Computed values

wurtzite AlN (P63mc), O on N's site next to a vacancy of N, charge -1, spin 1/2, about Cs symmetry, nucleus: N with 4 Al at 1.88 to 2.01 Å, 2.01 Å from the atom with the most spin, mean of 2 alike | PBEsol on HSE06 geometries | isotropic ¹⁴N hyperfine coupling a: 18.9 MHz | axial ¹⁴N hyperfine coupling b (A∥ = a + 2b): 1.51 MHz | quadrupole coupling eQVzz/h of ¹⁴N: 0.66 MHz | net spin on the atom (in its Voronoi cell): 0.037 electrons
beta-Si3N4, Fe_Si center, charge -2, spin 2, about Cs symmetry, nucleus: N with 2 Si at 1.66 Å and 1 Fe at 1.97 Å, 1.97 Å from the atom with the most spin | HSE06 | isotropic ¹⁴N hyperfine coupling a: 3.03 MHz | axial ¹⁴N hyperfine coupling b (A∥ = a + 2b): 0.54 MHz | net spin on the atom (in its Voronoi cell): 0.067 electrons | net s spin on the atom (in its PAW sphere): 0.004 electrons | net p spin on the atom (in its PAW sphere): 0.024 electrons
sinoite (Si2N2O), (O_N + V_N) complex, charge -1, spin 1/2, about C1 symmetry, nucleus: N with 3 Si at 1.69 to 1.88 Å, 1.88 Å from the atom with the most spin | DD-PBE0 on HSE06 geometries | isotropic ¹⁴N hyperfine coupling a: 62.5 MHz | axial ¹⁴N hyperfine coupling b (A∥ = a + 2b): 2.65 MHz | quadrupole coupling eQVzz/h of ¹⁴N: -2.10 MHz | net spin on the atom (in its Voronoi cell): 0.075 electrons
wurtzite GaN (P63mc), vacancy of N next to interstitial H, charge +1, spin 1/2, about Cs symmetry, nucleus: N with 4 Ga at 1.92 to 1.95 Å, 1.92 Å from the atom with the most spin, mean of 4 alike | r2SCAN on HSE06 geometries (remark: this charge is never the stable one; in a test radical the isotropic part was over 25% off the all-electron value) | isotropic ¹⁴N hyperfine coupling a: 20.9 MHz | axial ¹⁴N hyperfine coupling b (A∥ = a + 2b): 2.75 MHz